First-principles data

Compound  Space group  System  Method  Remark  Result
ZnNiMnF₆  #102  temperature: 300  Boltzmann equation in r²SCAN+U  without scattering by spins  isotropically averaged lattice contribution to the thermal conductivity at 300 K (DFT+U, r2SCAN functional) 6.70 W m⁻¹ K⁻¹; lowest directional κ_L at 300 K (r2SCAN+U, phonon BTE) 6.17 W m⁻¹ K⁻¹; ratio of maximum to minimum directional lattice thermal conductivity at 300 K from the Boltzmann transport equation with r2SCAN+U 1.27
GaMoO3  P63/mmc  temperature: 300  Boltzmann equation in r²SCAN+U  without scattering by spins  isotropically averaged lattice contribution to the thermal conductivity at 300 K (DFT+U, r2SCAN functional) 51.5 W m⁻¹ K⁻¹; lowest directional κ_L at 300 K (r2SCAN+U, phonon BTE) 43.96 W m⁻¹ K⁻¹; ratio of maximum to minimum directional lattice thermal conductivity at 300 K from the Boltzmann transport equation with r2SCAN+U 1.26
Mn4B6O13  I-43m  temperature: 300  Boltzmann equation in r²SCAN+U  without scattering by spins  isotropically averaged lattice contribution to the thermal conductivity at 300 K (DFT+U, r2SCAN functional) 17.4 W m⁻¹ K⁻¹; lowest directional κ_L at 300 K (r2SCAN+U, phonon BTE) 17.37 W m⁻¹ K⁻¹; ratio of maximum to minimum directional lattice thermal conductivity at 300 K from the Boltzmann transport equation with r2SCAN+U 1.00
NiZr(BO₃)₂  #148  temperature: 300  Boltzmann equation in r²SCAN+U  without scattering by spins  isotropically averaged lattice contribution to the thermal conductivity at 300 K (DFT+U, r2SCAN functional) 9.00 W m⁻¹ K⁻¹; lowest directional κ_L at 300 K (r2SCAN+U, phonon BTE) 8.05 W m⁻¹ K⁻¹; ratio of maximum to minimum directional lattice thermal conductivity at 300 K from the Boltzmann transport equation with r2SCAN+U 1.17
CuHg₃O₄  #81  temperature: 300  Boltzmann equation in r²SCAN+U  without scattering by spins  isotropically averaged lattice contribution to the thermal conductivity at 300 K (DFT+U, r2SCAN functional) 1.63 W m⁻¹ K⁻¹; lowest directional κ_L at 300 K (r2SCAN+U, phonon BTE) 0.69 W m⁻¹ K⁻¹; ratio of maximum to minimum directional lattice thermal conductivity at 300 K from the Boltzmann transport equation with r2SCAN+U 3.05
Na₃Ga₂V₃O₁₂  #15  temperature: 300  Boltzmann equation in r²SCAN+U  -  isotropically averaged lattice contribution to the thermal conductivity at 300 K (DFT+U, r2SCAN functional) 1.50 W m⁻¹ K⁻¹; lowest directional κ_L at 300 K (r2SCAN+U, phonon BTE) 1.28 W m⁻¹ K⁻¹; ratio of maximum to minimum directional lattice thermal conductivity at 300 K from the Boltzmann transport equation with r2SCAN+U 1.44; mean relative phonon linewidth at 300 K (BTE, r2SCAN+U) 5.03 %; coherence fraction κ_C/κ_L at 300 K (r2SCAN+U, BTE) 49.91 %